intermetallic W<sub>4</sub>Ni (I4/m, tetragonal), -3% (001) biaxial strain | MEAM (force field) (remark: doubtful: it relaxed to a cell whose proportions differ from the given one's by over 8%) | volume: 14.3 Å³ per atom
barium tin phosphide BaSn<sub>7</sub>P<sub>10</sub> (P1, triclinic) | DFT-HSE06 | theoretical smallest direct gap: 1.734 eV
copper zinc tin oxide Cu<sub>2</sub>ZnSnO<sub>4</sub> (P1, triclinic) | DFT-PBEsol | mean electron effective mass: 0.50 electron masses
Fe2CoPt8 (C2/m) | DFT-PBEsol | formation energy: -0.15 eV per atom
PtAg2Sn4 (C2/m) | DFT-PBEsol | volume: 21.9 Å³ per atom
Ga<sub>6</sub>TeSe<sub>2</sub>S<sub>3</sub> (P3m1, trigonal), under uniaxial strain of +0.5% in the [1-100] direction | BEEF-vdW | uniaxial stress, positive in tension: 0.377 GPa
Li<sub>2</sub>AuTaSe<sub>2</sub>S<sub>2</sub> (Fmm2, orthorhombic), at the lattice parameters of Li<sub>2</sub>AgTaSe<sub>2</sub>S<sub>2</sub> | r2SCAN0 | theoretical band gap: 2.12 eV
intermetallic Hf<sub>2</sub>Co<sub>7</sub> (C2/m, monoclinic) | DFT-r2SCAN | formation energy: -0.20 eV per atom
Sc<sub>5</sub>GeS<sub>4</sub> (I4/m, tetragonal) | SevenNet-l3i5 (machine-learned potential) | shear modulus (Hill average): 41.85 GPa | Young's modulus (Hill average): 109.0 GPa | elastic constant C11: 162.7 GPa | elastic constant C12: 65.61 GPa | elastic constant C13: 53.59 GPa | elastic constant C33: 159.1 GPa
CaYSe2 (P4/mmm) | SevenNet-l3i5 (machine-learned potential) (remark: without LO-TO splitting) | highest zone-center phonon frequency: 201 cm⁻¹
intermetallic BaCuBi (P6<sub>3</sub>/mmc, hexagonal) | WC | theoretical band gap: 0.00 eV
Al<sub>2</sub>SSe<sub>2</sub> (I4<sub>1</sub>md, tetragonal), under uniaxial strain of -3.6% in the [110] direction | rSCAN | mean electron effective mass: 0.43 electron masses
intermetallic CoPd (Pmma, orthorhombic), -1.5% (001) biaxial strain | SevenNet-l3i5 (machine-learned potential) | energy relative to the unstrained cell: 4.504 meV/atom | mean in-plane stress, positive in tension: -3.578 GPa
uranium platinum antimonide UPtSb (P6<sub>3</sub>/mmc, hexagonal) | DFT-r2SCAN (remark: doubtful) | bulk modulus: 124 GPa
iridium gallium oxide IrGa<sub>2</sub>O<sub>6</sub> (Pnnm, orthorhombic) | TM | density of states within about 0.4 eV of the Fermi level: 0.475 states/eV per atom
Mg<sub>2</sub>HfGeO<sub>6</sub> (R3, rhombohedral), under uniaxial strain of +2.4% in the [0001] direction | MN12-SX | theoretical smallest direct gap: 5.804 eV